Task: estimate the r2SCAN+rVV10 result for a surface Zn atom (bonded to 3 O, and to Cl of the adsorbate; 1.4 Å below the adsorbate-free surface's top heavy atom; one of 2 alike) beside reacted HCl (split into Cl (on Zn) and H (on O)) on hydroxylated wz-ZnO(0001) (5.6 μ-OH nm⁻²) (θ = 0.92 nm⁻²) (remark: the slab has an unscreened polarization field; other products may be lower).
Answer: shortest bond length Zn-O 1.92 Å, longest bond length Zn-O 1.95 Å and bond length Zn-Cl (to the adsorbate) 2.50 Å